Calculated properties

At the MS2 level, Ta4VTiHf2Ge4 in Amm2 (remark: doubtful: it includes the strain energy of another functional's geometry) shows a mixing energy relative to HfTiTa2Ge2 and HfVTa2Ge2 in the I4mm structure of -0.388 meV atom⁻¹.